Computed values

molybdenum disilicide (space group I4/mmm), randomly distributed substitutional Mo on Si sites, 12.2 per 100 lattice sites, or 18% of the Si sites, begun with parallel moments / DFT-PBEsol (remark: a cell changed shape, which a film might not allow; relaxed without spin) / minimum Mo–Mo nearest-neighbor distance: 2.39 Å / minimum interatomic distance r_min for Mo-Si pairs: 2.43 Å / minimum Si–Si nearest-neighbor distance: 2.49 Å